Simulation summary

At the DFT-PBEsol level, Ga4InSb5 (space group R3m) (biaxially strained by -1.2% in the (0001) plane) shows a computed band gap E_g of 0.00 eV.
At the DFT-PBEsol level, Cu (space group Fm-3m) (+0.5% biaxial strain in the (110) plane) shows an electron-phonon coupling constant λ of 0.121 and a conduction-electron mean free path at 300 K of 40.54 nm. Measurements on unstrained Cu (Fm-3m) find an electron–phonon coupling constant of 0.08 (femtosecond pump-probe reflectivity).
At the DFT-r2SCAN level, Bi3AuCo (space group P21/m) shows a lowest zone-center optical phonon frequency (negative if imaginary) of 28.32 cm^-1.
According to DFT-PBEsol, Al3BN2P2 (space group P-4m2) (remark: without LO-TO splitting) has an ω_max(Γ) of 717 cm^-1.
At the DFT-PBEsol level, Ni4FeGe3 (space group P4/mmm) shows a formation enthalpy of -0.11 eV per atom.
At the PET-MAD-S 1.6 (machine-learned potential) level, InLa7 (space group Fm-3m) (uniaxially strained by +3% along [110]) (remark: doubtful: this method may have relaxed the cell to another structure than the given one) shows a lowest zone-center optical phonon frequency (negative if imaginary) of -30.35 cm^-1.
According to r2SCAN+rVV10, rock salt titanium carbide (+1.5% strain along the [001] axis, no transverse cell relaxation) has a computed band gap E_g of 0.00 eV.
According to DFT-PBEsol, Pt5Ta (space group C2/m) (remark: without LO-TO splitting) has an ω_max(Γ) of 180 cm^-1.
At the DFT-PBEsol level, Al2BPAs2 (space group P3m1) shows a lowest zone-center optical phonon frequency (negative if imaginary) of 60.91 cm^-1.
At the DFT-r2SCAN level, A15 AlMo3 shows a theoretical density of 8.645 g/cc, a ⟨d_NN⟩ of 2.546 Å, a unit-cell parameter a of 4.945 Å and a mean interatomic distance between aluminum and its 12 nearest neighbouring atoms of 2.765 Å. Experiment gives AlMo3 (Pm-3n) a density of 8.619 g/cm³ (X-ray) and a = 4.96 Å (cP8).
At the GAM level, Ga7P3As4 (space group R3m) shows a hole eff. mass (directional harmonic avg.) of 0.196 m0.
At the DFT-r2SCAN level, W5TaTi2 (space group C2/m) (remark: without LO-TO splitting) shows an ω_max(Γ) of 296 cm^-1.
According to DFT-r2SCAN, LaNa2CsI6 (space group R3) has a unit-cell parameter a of 8.337 Å, a length of lattice vector c of 22.80 Å, a theoretical density of 3.918 g/cc and a ⟨d_NN⟩ of 3.256 Å.
At the DFT-HSE06 level, TaNb2HfC4 (space group Pmm2) shows a density of states N(E) averaged over approximately E_F ± 0.2 eV of 0.261 states/eV per atom.
According to r2SCAN-L, BiLaO2I2 (space group P4mm) has a m_e* of 0.28 m0.
According to DD-r2SCANH, RhHfAs (space group F-43m) (in the TiRhAs lattice) has a computed band gap E_g of 1.76 eV.